| crystal | symmetry | system | method | remark | result |
|---|---|---|---|---|---|
| alpha-quartz GeO2 | - | W_Ge | HSE06 | - | ZPL energy for hole capture by the +1 charge state 3.36 eV; reorganization energy for hole capture by the q = +1 defect 1.43 eV; ⟨ħω⟩ (h⁺ capture, initial q = +1) 79 meV; Huang–Rhys factor (lower bound) for hole capture in the +1 charge state 18.1; classical barrier ΔEb for non-radiative hole capture in the +1 charge state 0.65 eV; emission peak energy for radiative hole capture in charge state +1 1.93 eV |
| gaseous GeI | - | name: iodogermylidyne radical | ωB97X-D3(BJ) | - | charge on the Ge atom from Hirshfeld population analysis (HPA) 0.14 e; charge on the I atom from Hirshfeld population analysis (HPA) -0.14 e; spin population (Hirshfeld) of the germanium atom 0.88; spin population (Hirshfeld) of the iodine atom 0.12 |
| reaction Ir(C2H4)2Cp(g) + 25/4 O2(g) → Ir(s) + 2 C2H4(g) + 5 CO2(g) + 5/2 H2O(g) | - | - | optB88-vdW//rev-vdW-DF2 | this method missed its lab check, putting depositions too far uphill | ΔE_rxn (electronic) -26.57 eV; reaction Gibbs energy at 200 °C with all gaseous species at partial pressures of 1 bar -27.97 eV; reaction Gibbs energy at 300 °C with all gaseous species at partial pressures of 1 bar -28.28 eV; reaction Gibbs energy at 400 °C with all gaseous species at partial pressures of 1 bar -28.59 eV |
| amorphous indium zinc oxide with an atomic In:Zn ratio of 1:2 | - | O vacancy holding one H (charge 0; as H on metal; the missing O was bonded to 3 Zn; nearest metals Zn at 1.6 Å, Zn at 1.7 Å, Zn at 2.8 Å, Zn at 3.1 Å and In at 3.2 Å) | HSE06 on r2SCAN geometries | not checked against measurements; a learned potential made the glass; this form is never the stable one in HSE06 | square root of the second central moment of the full EPR spectrum due to In, Ga and H hyperfine interactions 213.8 mT; root-mean-square width of the entire electron spin resonance spectrum arising from indium, gallium and hydrogen hyperfine interactions (neglecting the nucleus that broadens it most) 5.3 mT; spin delocalization (participation ratio, fraction of the ~160-atom cell) 0.046 |
| transition state of the gas-phase protolysis RuCp2 + HCl → RuCpCl + CpH | - | reaction path with 2S+1 = 1 | ωB97X-D3(BJ) | - | imaginary-mode wavenumber (magnitude) 409 cm⁻¹; net Hirshfeld charge on the first reactant moiety 0.52 e |
| an adlayer of C6H6 on Mo/N-terminated β-Mo2N(001) | - | 1.08 nm² cell | rev-vdW-DF2 | at best metastable in rev-vdW-DF2; a forced packing, past saturation | work function at a coverage of 3.7 per nm² 3.53 eV; Δq_Bader per adsorbate (mean, negative for electron gain) at 3.7 nm⁻² -0.71 e |
| NiSi | Pnma | free-standing 0.56 nm thick (001) film, 8 atomic layers, both faces Si-terminated and cut 0.59 Å above the next Ni layer | r2SCAN | a slightly lower magnetic state may exist | electronic density of states at the Fermi energy, N(EF) 0.605 states/(eV atom) |
| dissociative attachment of a free electron to CdI2 (gas phase, products CdI⁻ and I) | - | - | PBE0-D3(BJ)//ωB97X-D3(BJ) | not checked against measurements | thermodynamic energy threshold E_thr at 0 K 0.53 eV |
| (0001)-oriented wurtzite AlN between short-circuited cobalt-terminated CoAl(001) electrodes | - | idealized single-domain stack with sharp interfaces, film of 8 cation planes, its in-plane lattice imposed on CoAl (CsCl prototype) | spin-polarized r2SCAN+rVV10 on geometries relaxed without spin | the same calculation in HSE06 missed its lab check | electron barrier Φe at the interface with negative bound polarization charge 3.09 eV; electron Schottky barrier height with polarization pointing toward the interface 2.56 eV; hole barrier Φh at the interface with negative bound polarization charge 1.82 eV; hole injection barrier at the electrode to which the polarization points 2.35 eV |
| clean (0001) facet of Ru | - | (cyclopentadienyl)tris(dimethylamido)hafnium adsorbed on a full inhibitor layer of N,N-dimethylaniline (bound by PhNMe2 → C8H10N* + ½ H2; 1.9 per nm²), 1.57 nm² periodic slab model | transition-state theory on r2SCAN+rVV10 | not checked against measurements; with estimated vibrations | Arrhenius activation energy of molecular desorption at 250 °C 0.75 eV; base-10 logarithm of the Arrhenius A factor for non-dissociative desorption in s⁻¹ at 250 °C 19.1; log10 of the rate constant for non-dissociative desorption in s⁻¹ at 150 °C 10.1; log10 of the rate constant for non-dissociative desorption in s⁻¹ at 250 °C 11.9; log10 of the rate constant for non-dissociative desorption in s⁻¹ at 350 °C 13.0 |
| free-standing 1T-ZrSe2 monolayer with H at the Se site | - | - | rev-vdW-DF2 | depends on the cell's size; a lower bound, as the guest's own compounds aren't counted; not checked against measurements | E^f(q = 0) at the Zr-rich limit, H chemical potential set by gaseous H2 -0.17 eV; E^f(q = 0) at the Se-rich limit, H chemical potential set by gaseous H2 1.78 eV |
| RuAl(110) (clean surface) | - | surface Ru atom (bonded to 6 Al and 4 Ru, and to C and Al of the adsorbate; 0.2 Å above the adsorbate-free surface's top heavy atom; one of 2 alike) beside intact adsorbed AlMe3, at a coverage of 1.00/nm² | PBEsol ΔSCF on r2SCAN+rVV10 geometries | its lab check passed, but had no case like this | Ru 3d5/2 binding energy shift relative to the substrate peak 0.22 eV |
| polar Pca2₁ phase of ZrO2 with 3.12 cat.% Ca and 6.25 cat.% Ta | - | at zero stress, one Zr29Ta2CaO64 SQS realization, spatially uniform switching, roles of polar and spacer layers exchanged | r2SCAN+rVV10 | this method missed its lab check; another path to the same state is lower; real films switch at far lower fields | intrinsic coercive field from the maximum slope of the switching path, forward 13.3 MV/cm; intrinsic coercive field from the maximum slope of the switching path, backward 13.4 MV/cm |
| single Ru atom on freestanding monolayer 1H-WS2 with one W and its six coordinating S atoms removed | - | adsorption site, 74-atom periodic sheet | HSE06+rVV10 on r2SCAN+rVV10 geometries | - | top filled electronic level, measured from the vacuum level on the side where the atom sits -5.94 eV; LUMO energy relative to the vacuum level on the atom's side -5.42 eV |
| Zr4Al3 | P6/mmm | interstitial Zr | PBEsol + transition-state theory with r2SCAN vibrations | the same calculation in r2SCAN missed its lab check on diffusion in compounds; its lowest form is Zr on Al's site plus Al interstitial; a lower path may exist | log10 of the defect diffusion coefficient along the c axis in cm²/s at 300 °C -8.5 |
| amorphous HfO2 with 6.7 OH per nm² | - | HfCl4 adsorbed on a full inhibitor layer of trimethoxy(propyl)silane (bound by Si(nPr)(OMe)3 + H* → SiC5H13O2* + CH4O; 2.5 per nm²), less one molecule per cell,, 1.19 nm² cell | rev-vdW-DF2//r2SCAN+rVV10 | not checked against measurements; includes a rearrangement of the surface; one patch of a glass that a learned potential made | molecular adsorption energy (negative if bound) -1.47 eV |
| amorphous InGaZnO4 (cooled at 3 K/ps) | - | O atom (bonded to 3 In and 1 Ga; 3.81 Å from the defect) at an O vacancy holding one H (charge -1; as H on metal; the missing O was bonded to 2 In and 1 Ga; nearest metals Ga at 1.5 Å, In at 1.8 Å, In at 2.3 Å, Zn at 3.1 Å and Zn at 3.2 Å) | LAK on r2SCAN geometries | such values missed their lab check; a learned potential made the glass; it may ionize in a larger cell; metals trap two of the electrons, and in HSE06 such forms are almost never as stable as charge +1 | ¹⁷O quadrupole coupling constant (C_Q) -2.44 MHz |
| calcium-doped HfO2 in the polar Pca2_1 phase, Ca on 3.12% of cation sites with compensating V_O on 1.56% of O sites | - | stress-free, one Hf31CaO63 SQS, monodomain, 1 = long axis, 3 = polarization direction with fluorite as the nonpolar reference | HSE06 | not checked against measurements | e33 -1.17 C m⁻²; e31 -1.64 C m⁻²; e32 -1.38 C m⁻²; e15 -0.28 C m⁻²; e24 0.49 C m⁻² |
| gaseous SiBr3I | - | - | PBE0-D3(BJ) | - | Si-Br bond length 2.20 angstrom; Si-I bond length 2.42 angstrom |
| CH3CH2CH* on Si-terminated TiSi(210) (cell axes b < c < a) | - | - | rev-vdW-DF2 | - | d(C_ads–Si_surf), shortest 1.89 angstrom; d(C_ads–Ti_surf), shortest 2.20 angstrom; d(H_ads–Ti_surf), shortest 2.01 angstrom; max. C-H bond length (adsorbate) 1.15 angstrom; d_max(C-C) within the adsorbate 1.53 angstrom |
| gas-phase dissociative electron attachment e⁻ + ZrCl3(NHMe) → ZrCl3 + NHMe⁻ | - | - | r2SCAN-D4//ωB97X-D3(BJ) | not checked against measurements | thermodynamic energy threshold E_thr at 0 K 3.63 eV |
| fluorinated bixbyite In2O3(111) with 3.4 F/nm² | - | ligand transfer F* + BCl3 → Cl* + BFCl2, which hands Cl to a top In atom (originally bonded to 3 O and 3 F), in-plane supercell area: 1.78 nm2 | transition-state theory on ωB97M-V//r2SCAN+rVV10 | r2SCAN+rVV10 missed its lab check on barriers; a higher saddle may lie on the way; a lower path may exist; the barrier may be largely the molecule's release from another site | log10 of the rate constant (s⁻¹) from the adsorbed state at 150 °C -3.8; log10 of the rate constant (s⁻¹) from the adsorbed state at 250 °C -0.5; log10 of the rate constant (s⁻¹) from the adsorbed state at 350 °C 1.7 |
| gaseous Ru(EtCp)(CO)2 | - | name: dicarbonyl(ethylcyclopentadienyl)ruthenium | r2SCAN-D4//ωB97X-D3(BJ) | not checked against measurements | vertical IP 7.03 eV; adiabatic ionisation potential (AIP) for forming the rearranged cation 6.78 eV; electron affinity at the fixed neutral geometry 1.28 eV; adiabatic electron affinity EA_ad 1.81 eV; anion VDE 2.29 eV |
| a-Al2O3 with a surface OH coverage of 7.2 per nm² | - | reaction Hacac → acac* + H* (by O-H scission; Hacac = acetylacetone (enol)), A = 1.11 nm², P = 10 Pa | transition-state theory on ωB97M-V//r2SCAN+rVV10 | r2SCAN+rVV10 missed its lab check on sticking probabilities; a lower path may exist; one patch of a glass that a learned potential made; the product can fall back, so it assumes a further step that takes 1 s; the slab has a lower form; with estimated vibrations | log10 of the net rate per site in s⁻¹ at 150 °C, for this reaction in the absence of competing ones -3.2; log10 of the net rate per site in s⁻¹ at 250 °C, for this reaction in the absence of competing ones -3.8; log10 of the net rate per site in s⁻¹ at 350 °C, for this reaction in the absence of competing ones -5.5; log10 of the net rate per site in s⁻¹ at 450 °C, for this reaction in the absence of competing ones -6.8 |
| reaction H2O* + I* → HI* + OH* on Si-terminated tetragonal MoSi2(112) | - | - | harmonic transition-state theory on rev-vdW-DF2 | this method missed its lab check on barriers | log10 of the forward reaction rate per site in s⁻¹ at unit coverages and 200 °C 9.9; log10 of the forward reaction rate per site in s⁻¹ at unit coverages and 300 °C 10.3; log10 of the forward reaction rate per site in s⁻¹ at unit coverages and 400 °C 10.5; log10 kb (s⁻¹ per site, unit coverages) at 300 °C 12.2 |
| diffusion of the Si vacancy along the (114)[1-10] symmetric tilt grain boundary in C11b WSi2 | - | - | RPBE | not checked against measurements | migration barrier along [1-10] 0.40 eV; migration barrier along [22-1] 2.10 eV; excess migration barrier over bulk for the easiest direction -0.23 eV; migration barrier in the easiest direction minus the bulk's, plus the segregation energy -2.11 eV |
| the gas-phase dissociation C6H5Br⁻ → C6H4Br (SMILES Brc1[c]cccc1) + H⁻ | - | parent molecule: bromobenzene | ωB97M-V//ωB97X-D3(BJ) | not checked against measurements | D(0 K) 4.16 eV |
| gas-phase ion-pair formation e⁻ + Rh(EtCp) → Rh⁺ + EtCp⁻ + e⁻ | - | - | PBE0-D3(BJ)//ωB97X-D3(BJ) | not checked against measurements; an atom's spin-orbit lowering may be too small | thermodynamic energy threshold E_thr at 0 K 8.91 eV |
| Pd2Sn | Pnma | r2SCAN structure, axes b < a < c | LAK + Boltzmann transport with a constant relaxation time | the same calculation in r2SCAN missed its lab check on Hall coefficients for a constant mean free path; a component's sign depends on the scattering that is assumed | ordinary low-field Hall coefficient RH for B ∥ a at 295 K (negative for electrons) 0.621 ×10⁻¹⁰ m³/C; ordinary Hall coefficient for B ∥ b and ωcτ ≪ 1 at 295 K (RH < 0 for electrons) -3.05 ×10⁻¹⁰ m³/C; low-field ordinary RH (295 K, H ∥ c) 1.71 ×10⁻¹⁰ m³/C; low-field ordinary Hall constant at 295 K, averaged over field directions (positive if hole-like) -0.240 ×10⁻¹⁰ m³/C |
| the gas-phase ligand exchange WO2Cl2 + AlH3 → WH(O)2Cl + AlH2Cl | - | - | r2SCAN-D4//ωB97X-D3(BJ) | not checked against measurements | H(products) − H(reactants) at 298 K -28.9 kJ mol⁻¹ |
| an adlayer of atomic O on Si-terminated NbSi2(10-12) | - | 1.53 nm² cell | RPBE//rev-vdW-DF2 | not checked against measurements; the surface itself rearranges; may be far too high, as forms that rebuild the surface were set aside | mean energy of formation per adsorbate from O2(g) at 18.2 per nm² -3.11 eV; mean energy of formation per adsorbate from O2(g) at 20.9 per nm² -3.03 eV |
| second intermediate in the aqueous cleavage of the Si-O bond of Si(NHSiH3)2(OH)-OSiH3 (a cluster model of silicon oxynitride) by HF | - | 3 further explicit waters, etchant at 1 mol/L, associative path; at this point: adduct | ωB97M-V/SMD//B3LYP-D4 | - | Si–O(leaving group) Wiberg bond index 0.33; IAO partial charge of the central Si 1.83 e; leaving-oxygen IAO charge -0.85 e; Wiberg bond index of the newly formed Si–F bond 0.50 |